Computed values

## interfacial N dangling bond backed by two Si and one Ga, with F added, in Si3N4 on the polar faces of Al0.25Ga0.75N, a-Si3N4, 1.4 Å from interface 1 on metal-polar Al0.25Ga0.75N(0001)
r²SCAN results
remark: one site in one model; one charge is only metastable; the glass itself may hold the carrier; a lower structure may be missing; a nearby site is lower; a lower state of another sort isn't counted; the carrier is trapped on other atoms nearby; the same calculation in HSE06 missed its lab check
transition level above valence band of Al0.25Ga0.75N (+1/0): 0.39 eV

## gallium dangling bond bonded to three N with Ge substituted for the gallium atom, near the interface of SiO2 on the polar faces of Al0.25Ga0.75N, 0.5 Å from interface 1 on the Al0.25Ga0.75N side, metal-face Al0.25Ga0.75N(0001) in contact with SiO2
r²SCAN results
remark: one site in one model; one charge is only metastable; includes a wider rearrangement of the stack; the carrier is trapped on other atoms nearby; the same calculation in HSE06 missed its lab check
transition level above valence band of Al0.25Ga0.75N (0/-1): 3.26 eV

## N_O centre near the interface of Al2O3-capped Al0.25Ga0.75N(0001), interface 1: amorphous Al2O3 on the (0001) Ga-terminated face of Al0.25Ga0.75N, site 1.0 Å into the Al2O3, bonded to 2 Al + 1 Ga
r²SCAN results
remark: one site in one model; a metastable level in HSE06; the glass itself may hold the carrier; not converged with the cell's size; the same calculation in HSE06 missed its lab check
transition level above valence band of Al0.25Ga0.75N (+1/0): 0.09 eV